With r2SCAN+rVV10, we obtain for Ru(EtCp)2 adsorbed on bare amorphous InGaZnO4 (molecularly adsorbed at 0.86 per nm²) (remark: one small patch, and a learned potential made the glass; a bond of the surface opens) a minimum Ru-Zn distance between adsorbate Ru and surface Zn of 2.52 Å, a largest change in Ru-C bond length on adsorption of 0.055 Å, a largest C-C bond length change upon adsorption of 0.014 Å and a largest change in C-H bond length on adsorption of 0.013 Å.